Simulation summary

Q: What does DD-PBE0 on HSE06 geometries give for a La–N defect pair (La_Zr–N_O) in baddeleyite (ZrO2) (charge +1, spin 1/2, on the O site with 3 Zr at a mean 2.09 Å, about C1 symmetry, nucleus: Zr with 6 O at 2.06 to 2.29 Å and 1 N at 2.31 Å, 2.31 Å from the atom with the most spin)?
A: The quadrupole coupling eQVzz/h of ⁹¹Zr is 35.5 MHz and the net spin on the atom (in its Voronoi cell) is -0.007 electrons.

Q: What does r2SCAN on HSE06 geometries give for a F–P defect pair (F_O–P_Si) in O4 Si1 Zr1 (#141) (charge -1, spin 1/2, about C1 symmetry, nucleus: Zr with 1 F at 2.10 Å and 7 O at 2.17 to 2.33 Å, 3.47 Å from the atom with the most spin) (remark: not checked against measurements; this charge is never the stable one)?
A: The quadrupole coupling eQVzz/h of ⁹¹Zr is -33.6 MHz.